PBE predicts that cubic SrCl2 has a VRH Poisson's ratio of 0.327, a polycrystalline P-wave velocity of 4.131 km/s, an aggregate shear-wave velocity VS of 2.094 km/s and a Debye temperature (elastic) of 227.0 K. As measured, it has a Poisson's ratio of 0.327 (fluorite, 298 K, Hill average of single-crystal constants, Brillouin scattering elastic constants), a longitudinal speed of sound of 4.152 km/s (fluorite, 300 K, isotropic Hill average from single-crystal constants, pulse ultrasonic elastic constants), a transverse speed of sound of 2.116 km/s (fluorite) and a Debye temperature of 238.4 K (fluorite, 300 K, from elastic constants, Hill average from single-crystal constants). LDA predicts that Li3SbS4 (P-43m) has a VRH Poisson's ratio of 0.266, a polycrystalline P-wave velocity of 2.878 km/s, an aggregate shear-wave velocity VS of 1.626 km/s and a Debye temperature (elastic) of 181.5 K. PBEsol predicts that Ge has a VRH Poisson's ratio of 0.212, a calculated Vickers hardness (empirical relation) of 7.249 GPa, a polycrystalline P-wave velocity of 4.986 km/s, an aggregate shear-wave velocity VS of 3.015 km/s and a Debye temperature (elastic) of 349.7 K. In the lab, it shows a Poisson's ratio of 0.28, a microindentation hardness of 800 kgf/mm² (single crystal), a longitudinal speed of sound of 5400 m/s, or 5.4 km/s, a transverse speed of sound of 3.18 km/s (298 K, quasi-isotropic) and a Debye temperature of 375 K (single crystal, from elastic constants, measured elastic constants). PBEsol predicts that AuAg3 (Pm-3m) (fixed AuZn3 cell) has a VRH Poisson's ratio of 0.387, a polycrystalline P-wave velocity of 4.886 km/s, an aggregate shear-wave velocity VS of 2.097 km/s and a Debye temperature (elastic) of 288.6 K. LDA predicts that ordered Mg0.75Zn0.25O (Pm-3m) has a VRH Poisson's ratio of 0.230, a polycrystalline P-wave velocity of 8.596 km/s, an aggregate shear-wave velocity VS of 5.091 km/s and a Debye temperature (elastic) of 804.0 K. PBEsol gives CsSrI3 (Pm-3m) a VRH Poisson's ratio of 0.307, a polycrystalline P-wave velocity of 2.446 km/s, an aggregate shear-wave velocity VS of 1.292 km/s and a Debye temperature (elastic) of 116.2 K. PBEsol gives Sc3SnC (Pm-3m) a VRH Poisson's ratio of 0.183, a polycrystalline P-wave velocity of 6.813 km/s, an aggregate shear-wave velocity VS of 4.245 km/s and a Debye temperature (elastic) of 531.7 K. PBE gives MgO a VRH Poisson's ratio of 0.189, a polycrystalline P-wave velocity of 9.370 km/s, an aggregate shear-wave velocity VS of 5.805 km/s and a Debye temperature (elastic) of 896.0 K. Experiment gives it a Poisson's ratio of 0.175 (cubic, 293 K, polycrystal average from single-crystal data), a longitudinal speed of sound of 9.7 km/s (periclase, 298 K, isotropic aggregate (VRH)), a transverse speed of sound of 5.76 km/s (293 K) and a Debye temperature of 946 K (limit as T approaches 0 K). LDA predicts that Si has a VRH Poisson's ratio of 0.223, a calculated Vickers hardness (empirical relation) of 9.940 GPa, a polycrystalline P-wave velocity of 8.799 km/s, an aggregate shear-wave velocity VS of 5.255 km/s and a Debye temperature (elastic) of 642.6 K. When it is measured, the Poisson's ratio is 0.22 (polycrystal, polysilicon), the microindentation hardness is 1150 kgf/mm², or 11.28 GPa, the longitudinal speed of sound is 8.95 km/s (298 K, isotropic average from elastic moduli), the transverse speed of sound is 5.34 km/s and the Debye temperature is 640 K (diamond, 300 K). PBEsol predicts that Ti3NbN4 (Pm-3m) has a VRH Poisson's ratio of 0.229, a polycrystalline P-wave velocity of 9.630 km/s, an aggregate shear-wave velocity VS of 5.710 km/s and a Debye temperature (elastic) of 884.7 K. PBEsol predicts that cubic perovskite CsHgF3 (Pm-3m) has a VRH Poisson's ratio of 0.359, a polycrystalline P-wave velocity of 3.455 km/s, an aggregate shear-wave velocity VS of 1.618 km/s and a Debye temperature (elastic) of 202.4 K. PBEsol gives Li3NbS4 (P-43m) a VRH Poisson's ratio of 0.264, a polycrystalline P-wave velocity of 3.297 km/s, an aggregate shear-wave velocity VS of 1.868 km/s and a Debye temperature (elastic) of 205.8 K.